First-principles data

SeS2 (selenium disulfide) (C2, monoclinic)
functional: PET-OMAD-S (machine-learned potential)
remark: doubtful: it includes the strain energy of another functional's geometry
mixing enthalpy (reference states: Se and S, both in space group P3121): 24.75 meV per atom

Se2S (C2, monoclinic)
functional: MACE-MPA-0+D3(BJ) (machine-learned potential)
remark: doubtful: it relaxed to a cell whose proportions differ from the given one's by over 8%
mixing enthalpy (reference states: Se and S, both in space group P3121): 29.54 meV per atom

SeS11 (C2, monoclinic)
functional: B3LYP
remark: doubtful: it includes the strain energy of another functional's geometry
mixing enthalpy (reference states: Se and S, both in space group P3121): 8.257 meV per atom

SeS (selenium monosulfide) (C2, monoclinic)
functional: rSCAN
remark: doubtful: it includes the strain energy of another functional's geometry
mixing enthalpy (reference states: Se and S, both in space group P3121): 32.19 meV per atom